We ran detailed balance with unit sticking on RPBE//rev-vdW-DF2 on MoOI₃ adsorbed on the (110) facet of Mo₃Si with Si as the terminating layer (remark: the same calculation in rev-vdW-DF2 missed its lab check on binding energies) and found that its lg(k_des/s⁻¹) at T = 200 °C is -0.3, its lg(k_des/s⁻¹) at T = 300 °C is 3.1 and its lg(k_des/s⁻¹) at T = 400 °C is 5.5.

We ran detailed balance with unit sticking on rev-vdW-DF2 on Mo(N(CH3)2)4 adsorbed on Mo(110) (remark: this method missed its lab check on binding energies; some starts fell apart, so it may be short-lived) and found that its lg(k_des/s⁻¹) at T = 200 °C is -20.4, its lg(k_des/s⁻¹) at T = 300 °C is -13.1 and its lg(k_des/s⁻¹) at T = 400 °C is -7.9.

When CH₂CHCHCCH₂* on NiSi(010) (Ni/Si termination, cell with b < a < c) is calculated with detailed balance with unit sticking on rev-vdW-DF2 (remark: this method missed its lab check on binding energies), the lg(k_des/s⁻¹) at T = 200 °C is -15.3, the lg(k_des/s⁻¹) at T = 300 °C is -9.1 and the lg(k_des/s⁻¹) at T = 400 °C is -4.8.

When CH₂NH adsorbed on θ-CuAl₂(001) with Al termination is calculated with detailed balance with unit sticking on optB88-vdW//rev-vdW-DF2 (remark: the same calculation in rev-vdW-DF2 missed its lab check on binding energies), the lg(k_des/s⁻¹) at T = 200 °C is -8.9, the lg(k_des/s⁻¹) at T = 300 °C is -4.2 and the lg(k_des/s⁻¹) at T = 400 °C is -1.0.

We ran detailed balance with unit sticking on RPBE//rev-vdW-DF2 on CH₃C(CH₂)OH/Ru(101̄5) (remark: the same calculation in rev-vdW-DF2 missed its lab check on binding energies) and found that its lg(k_des/s⁻¹) at T = 200 °C is 8.9, its lg(k_des/s⁻¹) at T = 300 °C is 10.4 and its lg(k_des/s⁻¹) at T = 400 °C is 11.4.

We ran detailed balance with unit sticking on rev-vdW-DF2 on CH₃NH₂/Cu(111) (remark: this method missed its lab check on binding energies) and found that its lg(k_des/s⁻¹) at T = 200 °C is 8.3, its lg(k_des/s⁻¹) at T = 300 °C is 9.6 and its lg(k_des/s⁻¹) at T = 400 °C is 10.5.

We ran detailed balance with unit sticking on rev-vdW-DF2 on SiH4 adsorbed on Si-terminated hexagonal MoSi2(10-11) (remark: this method missed its lab check on binding energies) and found that its lg(k_des/s⁻¹) at T = 200 °C is 11.4, its lg(k_des/s⁻¹) at T = 300 °C is 11.6 and its lg(k_des/s⁻¹) at T = 400 °C is 11.7.

We ran detailed balance with unit sticking on r2SCAN+rVV10//rev-vdW-DF2 on atomic Zn adsorbed on Ni(111) (remark: the same calculation in rev-vdW-DF2 missed its lab check on binding energies) and found that its lg(k_des/s⁻¹) at T = 200 °C is -5.2, its lg(k_des/s⁻¹) at T = 300 °C is -1.9 and its lg(k_des/s⁻¹) at T = 400 °C is 0.4.

We ran detailed balance with unit sticking on r2SCAN+rVV10//rev-vdW-DF2 on Al/Ni-terminated NiAl(110) with adsorbed AlHCl₂ (remark: the same calculation in rev-vdW-DF2 missed its lab check on binding energies) and found that its lg(k_des/s⁻¹) at T = 200 °C is -6.5, its lg(k_des/s⁻¹) at T = 300 °C is -2.5 and its lg(k_des/s⁻¹) at T = 400 °C is 0.3.

We ran detailed balance with unit sticking on rev-vdW-DF2 on cyclo-CH₂CH₂CH₂CH₂CH₂CH₂CHCH adsorbed on Ir(111) (remark: this method missed its lab check on binding energies) and found that its lg(k_des/s⁻¹) at T = 200 °C is 0.9, its lg(k_des/s⁻¹) at T = 300 °C is 3.8 and its lg(k_des/s⁻¹) at T = 400 °C is 5.9.

When CH₃CCC(CH₃)O adsorbed on the (100) facet of RuAl with Al as the terminating layer is calculated with detailed balance with unit sticking on rev-vdW-DF2 (remark: this method missed its lab check on binding energies), the lg(k_des/s⁻¹) at T = 200 °C is -11.6, the lg(k_des/s⁻¹) at T = 300 °C is -6.2 and the lg(k_des/s⁻¹) at T = 400 °C is -2.5.

When Al(CH3CH(CH2)CH3)2Cl adsorbed on Al/Ir-terminated IrAl(110) is calculated with detailed balance with unit sticking on r2SCAN+rVV10//rev-vdW-DF2 (remark: the same calculation in rev-vdW-DF2 missed its lab check on binding energies; an adsorbate has partly split), the lg(k_des/s⁻¹) at T = 200 °C is -9.2, the lg(k_des/s⁻¹) at T = 300 °C is -4.3 and the lg(k_des/s⁻¹) at T = 400 °C is -0.8.

We ran detailed balance with unit sticking on rev-vdW-DF2 on tmeda adsorbed on Co/Si-terminated CoSi(100) (tmeda: tetramethylethylenediamine) (remark: this method missed its lab check on binding energies) and found that its lg(k_des/s⁻¹) at T = 200 °C is -0.6, its lg(k_des/s⁻¹) at T = 300 °C is 2.9 and its lg(k_des/s⁻¹) at T = 400 °C is 5.3.

When C₂H₆ adsorbed on Al-terminated γ-TiAl(110) is calculated with detailed balance with unit sticking on r2SCAN+rVV10//rev-vdW-DF2 (remark: the same calculation in rev-vdW-DF2 missed its lab check on binding energies; the slab's lower magnetic state isn't used), the lg(k_des/s⁻¹) at T = 200 °C is 12.2, the lg(k_des/s⁻¹) at T = 300 °C is 12.4 and the lg(k_des/s⁻¹) at T = 400 °C is 12.4.

When WOBr₂/W(110) is calculated with detailed balance with unit sticking on rev-vdW-DF2 (remark: this method missed its lab check on binding energies; some starts fell apart, so it may be short-lived), the lg(k_des/s⁻¹) at T = 200 °C is -37.4, the lg(k_des/s⁻¹) at T = 300 °C is -27.6 and the lg(k_des/s⁻¹) at T = 400 °C is -20.8.

We ran detailed balance with unit sticking on r2SCAN+rVV10//rev-vdW-DF2 on Al/Rh-terminated RhAl(110) with adsorbed Al(CH₃)Cl₂ (remark: the same calculation in rev-vdW-DF2 missed its lab check on binding energies; some starts fell apart, so it may be short-lived) and found that its lg(k_des/s⁻¹) at T = 200 °C is -4.5, its lg(k_des/s⁻¹) at T = 300 °C is -0.9 and its lg(k_des/s⁻¹) at T = 400 °C is 1.7.

We ran detailed balance with unit sticking on r2SCAN+rVV10//rev-vdW-DF2 on SiBr₃I on the Si-terminated C49-TiSi₂(021) surface (a < c < b) (remark: the same calculation in rev-vdW-DF2 missed its lab check on binding energies) and found that its lg(k_des/s⁻¹) at T = 200 °C is 12.3, its lg(k_des/s⁻¹) at T = 300 °C is 13.0 and its lg(k_des/s⁻¹) at T = 400 °C is 13.5.

When cyclo[CH₂CH₂CH₂CH₂CH₂CH₂CHCH] on Si-terminated PtSi(011) (axes b < a < c) is calculated with detailed balance with unit sticking on r2SCAN+rVV10//rev-vdW-DF2 (remark: the same calculation in rev-vdW-DF2 missed its lab check on binding energies), the lg(k_des/s⁻¹) at T = 200 °C is -4.4, the lg(k_des/s⁻¹) at T = 300 °C is -0.4 and the lg(k_des/s⁻¹) at T = 400 °C is 2.3.

We ran detailed balance with unit sticking on optB88-vdW//rev-vdW-DF2 on Al/Co-terminated CoAl(110) with adsorbed CH₃CH₂CH₃ (remark: the same calculation in rev-vdW-DF2 missed its lab check on binding energies) and found that its lg(k_des/s⁻¹) at T = 200 °C is 11.2, its lg(k_des/s⁻¹) at T = 300 °C is 11.9 and its lg(k_des/s⁻¹) at T = 400 °C is 12.3.

We ran detailed balance with unit sticking on RPBE//rev-vdW-DF2 on I2 adsorbed on the (110) facet of Al₃Ta with Al as the terminating layer (remark: the same calculation in rev-vdW-DF2 missed its lab check on binding energies; some starts fell apart, so it may be short-lived) and found that its lg(k_des/s⁻¹) at T = 200 °C is 5.0, its lg(k_des/s⁻¹) at T = 300 °C is 6.7 and its lg(k_des/s⁻¹) at T = 400 °C is 8.0.

We ran detailed balance with unit sticking on rev-vdW-DF2 on SiF3I adsorbed on Si-terminated tetragonal WSi2(112) (remark: this method missed its lab check on binding energies) and found that its lg(k_des/s⁻¹) at T = 200 °C is 12.8, its lg(k_des/s⁻¹) at T = 300 °C is 13.3 and its lg(k_des/s⁻¹) at T = 400 °C is 13.6.

When AlH₃ adsorbed on the (110) facet of Al₃Ti with Al as the terminating layer is calculated with detailed balance with unit sticking on rev-vdW-DF2 (remark: this method missed its lab check on binding energies), the lg(k_des/s⁻¹) at T = 200 °C is -3.3, the lg(k_des/s⁻¹) at T = 300 °C is 0.1 and the lg(k_des/s⁻¹) at T = 400 °C is 2.5.

When Hf/N-terminated HfN(100) with adsorbed CH₃NH₂ is calculated with detailed balance with unit sticking on rev-vdW-DF2 (remark: this method missed its lab check on binding energies; the program warned about an electronic state), the lg(k_des/s⁻¹) at T = 200 °C is 4.4, the lg(k_des/s⁻¹) at T = 300 °C is 6.4 and the lg(k_des/s⁻¹) at T = 400 °C is 7.8.

When Ni(CH2CHCH2)2 adsorbed on Si-terminated NiSi2(111) is calculated with detailed balance with unit sticking on r2SCAN+rVV10//rev-vdW-DF2 (remark: the same calculation in rev-vdW-DF2 missed its lab check on binding energies), the lg(k_des/s⁻¹) at T = 200 °C is -14.9, the lg(k_des/s⁻¹) at T = 300 °C is -9.2 and the lg(k_des/s⁻¹) at T = 400 °C is -5.2.